Computed values

crystal  symmetry  method  density [g/cc]  formation energy with respect to competing phases [meV/atom]
V2TeO8  P-3  r2SCAN+U+rVV10  3.83  62